Simulation summary

[DFT (PBEsol)] HfTiMoNi (P4mm): elastic constant C13 = 112.9 GPa, elastic constant C33 = 268.3 GPa, elastic constant C44 = 49.41 GPa, Poisson's ratio (Hill average) = 0.351, longitudinal speed of sound in a polycrystal = 4.875 km/s, transverse speed of sound in a polycrystal = 2.333 km/s
[HSE06 hybrid DFT] Mg2CdZnTe4 (I-42m): elastic constant C13 = 33.17 GPa, elastic constant C33 = 53.07 GPa, elastic constant C44 = 21.17 GPa, Poisson's ratio (Hill average) = 0.325, longitudinal speed of sound in a polycrystal = 3.623 km/s, transverse speed of sound in a polycrystal = 1.843 km/s
[DFT (PBEsol)] TiAgAl2 (P-6m2): elastic constant C13 = 71.09 GPa, elastic constant C33 = 231.5 GPa, elastic constant C44 = 70.51 GPa, Poisson's ratio (Hill average) = 0.263, longitudinal speed of sound in a polycrystal = 6.088 km/s, transverse speed of sound in a polycrystal = 3.453 km/s
[DFT (PBEsol)] GeSi4C5 (P3m1): elastic constant C13 = 57.19 GPa, elastic constant C33 = 530.3 GPa, elastic constant C44 = 150.6 GPa, Poisson's ratio (Hill average) = 0.175, Vickers hardness (empirical estimate) = 26.86 GPa, longitudinal speed of sound in a polycrystal = 10.87 km/s
[DFT (PBEsol)] ScPtPdZn (I-4m2): elastic constant C13 = 141.9 GPa, elastic constant C33 = 213.4 GPa, elastic constant C44 = 80.25 GPa, Poisson's ratio (Hill average) = 0.338, longitudinal speed of sound in a polycrystal = 4.616 km/s, transverse speed of sound in a polycrystal = 2.282 km/s
[DFT (PBEsol)] CoLi7 (I4/mmm): elastic constant C13 = 17.79 GPa, elastic constant C33 = 20.93 GPa, elastic constant C44 = 14.24 GPa, largest spin moment on one atom = 1.443 μB, Poisson's ratio (Hill average) = 0.316, longitudinal speed of sound in a polycrystal = 4.714 km/s
[DFT (PBEsol)] KLiBe2Sb2 (P-3m1): elastic constant C13 = 13.25 GPa, elastic constant C33 = 51.86 GPa, elastic constant C44 = 14.61 GPa, Poisson's ratio (Hill average) = 0.237, longitudinal speed of sound in a polycrystal = 4.196 km/s, transverse speed of sound in a polycrystal = 2.462 km/s
[DFT (PBEsol)] BaMgAg2 (R-3m): elastic constant C13 = 18.72 GPa, elastic constant C33 = 48.90 GPa, elastic constant C44 = 13.56 GPa, Poisson's ratio (Hill average) = 0.290, longitudinal speed of sound in a polycrystal = 3.233 km/s, transverse speed of sound in a polycrystal = 1.759 km/s
[HSE06 hybrid DFT] YMn2Ga2C (P4/mmm): elastic constant C13 = 55.79 GPa, elastic constant C33 = 161.9 GPa, elastic constant C44 = 69.66 GPa, largest spin moment on one atom = 3.279 μB, Poisson's ratio (Hill average) = 0.210, longitudinal speed of sound in a polycrystal = 5.564 km/s
[DFT (PBEsol)] TiCu2Si (P4/mmm): elastic constant C13 = 117.0 GPa, elastic constant C33 = 210.8 GPa, elastic constant C44 = 82.39 GPa, Drude plasma energy (mean over directions) = 4.622 eV, Drude plasma energy (in the basal plane) = 4.700 eV, Drude plasma energy (along c) = 4.461 eV
[DFT-LDA] Al4AsP3 (P3m1): elastic constant C13 = 42.05 GPa, elastic constant C33 = 174.1 GPa, elastic constant C44 = 37.21 GPa, Poisson's ratio (Hill average) = 0.271, Vickers hardness (empirical estimate) = 6.937 GPa, longitudinal speed of sound in a polycrystal = 7.243 km/s
[r2SCAN meta-GGA] Pd5Ni (P4/mmm): elastic constant C13 = 165.2 GPa, elastic constant C33 = 229.2 GPa, elastic constant C44 = 52.69 GPa, largest spin moment on one atom = 1.095 μB, Poisson's ratio (Hill average) = 0.374, longitudinal speed of sound in a polycrystal = 4.705 km/s
[DFT (PBEsol)] Ca4N2ClI (R-3m): elastic constant C13 = 26.94 GPa, elastic constant C33 = 104.2 GPa, elastic constant C44 = 31.95 GPa, Poisson's ratio (Hill average) = 0.232, longitudinal speed of sound in a polycrystal = 5.570 km/s, transverse speed of sound in a polycrystal = 3.291 km/s
[rVV10] VWS2Te2 (P-6m2): elastic constant C13 = 19.74 GPa, elastic constant C33 = 48.73 GPa, elastic constant C44 = 15.06 GPa, largest spin moment on one atom = 0.691 μB, Poisson's ratio (Hill average) = 0.286
[DFT (PBEsol)] TlInRuH6 (P312): elastic constant C13 = 18.93 GPa, elastic constant C33 = 52.47 GPa, elastic constant C44 = 15.46 GPa, Poisson's ratio (Hill average) = 0.317, longitudinal speed of sound in a polycrystal = 3.327 km/s, transverse speed of sound in a polycrystal = 1.723 km/s
[DFT (PBEsol)] B4P2AsSb (P-4m2): elastic constant C13 = 74.05 GPa, elastic constant C33 = 282.1 GPa, elastic constant C44 = 143.2 GPa, Poisson's ratio (Hill average) = 0.160, Vickers hardness (empirical estimate) = 19.03 GPa, longitudinal speed of sound in a polycrystal = 8.181 km/s
[DFT (PBEsol)] ScRuZn2 (I4/mmm): elastic constant C13 = 112.9 GPa, elastic constant C33 = 184.9 GPa, elastic constant C44 = 96.79 GPa, Drude plasma energy (mean over directions) = 5.031 eV, Drude plasma energy (in the basal plane) = 5.323 eV, Drude plasma energy (along c) = 4.389 eV
[DFT (PBEsol)] RbAu3S2 (P-3m1): elastic constant C13 = 9.70 GPa, elastic constant C33 = 13.62 GPa, elastic constant C44 = 7.35 GPa, Poisson's ratio (Hill average) = 0.310, longitudinal speed of sound in a polycrystal = 1.698 km/s, transverse speed of sound in a polycrystal = 0.890 km/s
[DFT (PBEsol)] InAl2P2Sb (I-4m2): elastic constant C13 = 51.35 GPa, elastic constant C33 = 98.61 GPa, elastic constant C44 = 44.83 GPa, Poisson's ratio (Hill average) = 0.279, Vickers hardness (empirical estimate) = 5.283 GPa, longitudinal speed of sound in a polycrystal = 5.377 km/s
[DFT (PBEsol)] CaCdBr2 (R-3m): elastic constant C13 = 2.65 GPa, elastic constant C33 = 8.94 GPa, elastic constant C44 = 1.55 GPa, longitudinal speed of sound in a polycrystal = 1.885 km/s
[DFT-LDA] ZrHfZn (I4mm): elastic constant C13 = 112.7 GPa, elastic constant C33 = 134.9 GPa, elastic constant C44 = 81.17 GPa, Poisson's ratio (Hill average) = 0.347, longitudinal speed of sound in a polycrystal = 4.203 km/s, transverse speed of sound in a polycrystal = 2.033 km/s
[DFT (PBEsol)] KIrSe2 (R3m): elastic constant C13 = 35.21 GPa, elastic constant C33 = 75.22 GPa, elastic constant C44 = 24.82 GPa, Poisson's ratio (Hill average) = 0.279, longitudinal speed of sound in a polycrystal = 3.837 km/s, transverse speed of sound in a polycrystal = 2.123 km/s
[DFT (PBEsol)] RbMg4P2Sb (P4/mmm): elastic constant C13 = 9.04 GPa, elastic constant C33 = 39.36 GPa, elastic constant C44 = 1.19 GPa
[DFT (PBEsol)] Zn4SeTe3 (R3m): elastic constant C13 = 30.99 GPa, elastic constant C33 = 98.29 GPa, elastic constant C44 = 21.78 GPa, Poisson's ratio (Hill average) = 0.297, longitudinal speed of sound in a polycrystal = 3.900 km/s, transverse speed of sound in a polycrystal = 2.095 km/s